- Ba2HfTiO6 [P4mm], O vacancy, site 1b at 0.5 0.5 0.96: r²SCAN with HSE06 band edges (remark: further charges may be stable) charge-state transition level (+2/+1) referenced to the VBM 3.37 eV, charge-state transition level (+2/+1) under the CBM 0.68 eV
- monoclinic silver metaphosphate [P21/c], Eu on the Ag site (Eu_Ag): r²SCAN with HSE06 band edges (remark: further charges may be stable) charge-state transition level (+2/+1) referenced to the VBM 1.25 eV, charge-state transition level (+2/+1) under the CBM 2.58 eV, charge-state transition level (+1/0) referenced to the VBM 3.65 eV, charge-state transition level (+1/0) under the CBM 0.17 eV
- AlN [P42/mnm], (110) surface, ending in half a plane of Al2N2 over AlN, from the bulk band edges: HSE06 E_vac − E_CBM 1.45 eV [experiment: AlN (P63mc): electron affinity = 1.9 eV]
- cuprite (cuprous oxide), interstitial H atom paired with Na on the Cu site (H_i–Na_Cu): r²SCAN charge-state transition level (+1/0) referenced to the VBM 0.05 eV
- monoclinic calcium pyrovanadate [C2/m], F on the O site (F_O), Wyck. 4i, x/a = 0.39, y/b = 0, z/c = 0.71: r²SCAN with HSE06 band edges (remark: further charges may be stable) zero-phonon line energy E_ZPL for capture of a hole by the defect with charge 0 3.10 eV, relaxation energy for hole capture in charge state 0 0.96 eV, average vibrational quantum for hole capture by a center of charge 0 89 meV, lower bound on the Huang–Rhys factor S for hole capture in charge state 0 10.9, classical barrier for nonradiative hole capture in charge state 0 1.18 eV, peak emission energy E_em for hole capture at charge 0 (if radiative) 2.13 eV
- rhombohedral Gd3O6Sc(10-11) surface [R-3], outermost layer a half layer of Gd, subsurface O, from the bulk band edges: HSE06 valence band maximum below the vacuum level 5.93 eV
- LaAlO3 [Cmcm], Mg on Al's site, site 4c at 0 0.41 0.25: r²SCAN with HSE06 band edges (remark: further charges may be stable) charge-state transition level (0/-1) referenced to the VBM 1.29 eV, charge-state transition level (0/-1) under the CBM 4.79 eV
- monoclinic lanthanum diselenide [P21/c], P on the Se site (P_Se), 4e site (0.5, 0.68, 0.38): HSE06 charge-state transition level (0/-1) referenced to the VBM 0.00 eV, charge-state transition level (0/-1) under the CBM 0.68 eV
- cubic scandium fluoride(110) surface, outermost layer a half layer of F, subsurface ScF, from the bulk band edges: HSE06 E_vac − E_CBM 4.38 eV
- Ba3ZnNb2O9 [P-3m1], W on Nb's site: r²SCAN with HSE06 band edges (remark: further charges may be stable) zero-phonon line energy E_ZPL for capture of a hole by the defect with charge 0 3.64 eV, relaxation energy for hole capture in charge state 0 0.84 eV, average vibrational quantum for hole capture by a center of charge 0 80 meV, lower bound on the Huang–Rhys factor S for hole capture in charge state 0 10.5, classical barrier for nonradiative hole capture in charge state 0 2.35 eV, peak emission energy E_em for hole capture at charge 0 (if radiative) 2.81 eV
- orthorhombic AlLa3O6 [Cmc21], interstitial H atom (H_i): DD-RSH-CAM charge-state transition level (+1/-1) referenced to the VBM 4.79 eV, charge-state transition level (+1/-1) under the CBM 2.37 eV
- CrB-type vanadium monoboride(110) surface, outermost layer V, subsurface B: r²SCAN work function 2.99 eV